Simulation summary

RPBE gives Hf2Mo3N5 (No. 166) an electronic density of states near the Fermi level (within about 0.2 eV) of 0.551 states/eV per atom.

DFT-PBE predicts that Al2LuO6Y (No. 164) (under biaxial strain of +0.8% in the (0001) plane) has a strain perpendicular to the (0001) plane of -0.834 %.

DFT-PBEsol predicts that B2 AgMg (No. 221) has an electronic density of states near the Fermi level (within about 0.2 eV) of 0.276 states/eV per atom and an average Fermi velocity of 12.68 10⁵ m/s.

PBE0@PBE gives a sheet of Cl6GeZn a calculated direct band gap of 4.695 eV.